DFT results

O-covered Zr(0001) under a strain of -2% / r2SCAN (VASP, four layers) / adsorption energy of oxygen at a coverage of 1/4 ML: -6.19 eV / change in surface work function upon adsorption of 1/4 ML: -0.20 eV / perpendicular O–substrate stretch at θ = 1/4 ML: 429 cm^-1
O/Ti(1 ML)/Ir(111) (ε = +4%) / HSE06 (our DFT code, free layers: 2, k points: 12, layers: 4) / adsorption energy of oxygen at a coverage of 1/4 ML: -7.22 eV / change in surface work function upon adsorption of 1/4 ML: 0.47 eV
atomic oxygen on the Hf(0001) surface / HSE06 (our DFT code, free layers: 2, layers: 4) / adsorption energy of oxygen at a coverage of 1/4 ML: -6.25 eV / change in surface work function upon adsorption of 1/4 ML: -0.49 eV
oxygen on Pd(111) at -4% strain / r2SCAN (VASP, four layers) / adsorption energy of oxygen at a coverage of 1/4 ML: -1.23 eV / change in surface work function upon adsorption of 1/4 ML: 0.51 eV